DFT results

Compound  Space group  System  measured  Method  Result
SnSiSSe3  P3m1, no. 156  -  -  optB88-vdW  volume 23.9 Å³ per atom
Rh2O3(II)-type diindium trioxide  -  +1.5% [010] uniaxial strain, lateral dimensions fixed  In2O3 (Ia-3): optical gap = 3.75 eV (direct, undoped)  sX-LDA  calculated band gap 2.16 eV
L12 PtNi3  Pm-3m, no. 221  under biaxial strain of +2% in the (110) plane  unstrained PtNi3 (Cu3Au type (L1_2), ordered, Pm-3m): saturation moment per atom = 0.38 μB (annealed, ordered; extrapolated to 0 K)  DFT-LDA  net moment 0.50 μB per atom
ZrAuGa  F-43m, no. 216  uniaxially strained by -0.75% along [001]  -  r2SCAN+rVV10  volume 20.3 Å³ per atom
V2Co  I4/mcm, no. 140  -  -  HSE06 hybrid DFT  energy of formation 0.13 eV per atom
nickel monogermanide  P2_13, no. 198  -  -  HSE12s  lowest optical phonon at the zone centre (negative if imaginary) 80.56 cm⁻¹
CuAsS  P-3m1, no. 164  lattice parameters set to CuAsSe values  -  HSE06 hybrid DFT  density of states within about 0.2 eV of the Fermi level 0.234 states/eV per atom
Mn2InGa  P4/mmm  -  -  PBEsol+DMFT  largest lasting moment of a d shell in the paramagnet 3.299 μB; largest instantaneous moment of a d shell 3.496 μB